First-principles data

Calculations on the reaction N2H4* → 2 NH2* on Ru(0001) precovered with 2.0 tmm per nm² (1.02 nm² cell, tmm: trimethylenemethane) with RPBE//rev-vdW-DF2 (remark: any barrier to entering the layer is left out) yield a transition-state level on the energy profile, with the gas-phase reactant as zero of 0.02 eV.
Calculations on interstitial Br in TiAl3 (I4/mmm) (Br takes a site of Al and pushes that atom out, under 1 bar of Br2, if no compound forms) with RPBE on rescaled r2SCAN geometries (remark: not checked against measurements) yield a log10 of the equilibrium concentration of dissolved Br in atoms per host atom at 100 °C of -68.1, a log10 of the equilibrium concentration of dissolved Br in atoms per host atom at 400 °C of -39.6 and a log10 of the equilibrium concentration of dissolved Br in atoms per host atom at 800 °C of -26.3.
Calculations on the reaction O-H* + Co(MeCp)2 → O-Co(MeCp)* + MeCpH (first ligand exchange) on α-cristobalite SiO₂(101) with single silanols (one OH per surface Si) at 4.9 per nm² (1.63 nm² simulation cell) with r2SCAN+rVV10 yield a ΔE_ZPE of the intrinsic activation barrier (adsorbed state → TS) of 0.01 eV, a zero-point energy correction to the transition-state energy relative to the separated reactants of 0.04 eV and a ZPE(adsorbed state before reaction) − ZPE(separated reactants) of 0.03 eV.
Calculations on tungsten impurity atoms dissolved in cubic Ag (#225) with optB86b-vdW on r2SCAN geometries (remark: the same calculation in r2SCAN missed its lab check on differences between solutes) yield an equilibrium vacancy-mechanism diffusion activation energy Q, measured from its lowest-energy site of 2.21 eV.